{"compound": "freestanding 2H-phase WS2 monolayer with one S atom replaced by N under 4% in-plane biaxial tension", "method": "DFT-HSE06", "remark": "such sites, shapes and spins missed their lab check", "net spin moment (charge +1) [μB]": 0.0, "distance from the N atom to its nearest neighbour, W (charge +1) [Å]": 2.01, "Bader charge of the N atom (charge +1) [e]": -1.28, "net spin moment (charge 0) [μB]": 1, "distance from the N atom to its nearest neighbour, W (charge 0) [Å]": 2.02, "Bader charge of the N atom (charge 0) [e]": -1.28}
{"compound": "perovskite-phase SrTiO3 with Ca occupying 1 of the Sr sites in 8 formula units", "system": "stress-free, space group P1, pseudocubic axes a ≤ b ≤ c, single domain at 0 K and fixed strain", "method": "r2SCAN+rVV10 with PBEsol's Born charges and ε∞", "remark": "this method missed its lab check; a very soft mode makes the permittivity uncertain along one axis; functionals disagree on whether it's polar; the cell is polar, so this may be a frozen ferroelectric's response; omits the quantum motion that keeps real SrTiO3 non-polar", "lowest principal static permittivity": 269, "middle principal static permittivity": 520, "highest principal static permittivity": 900}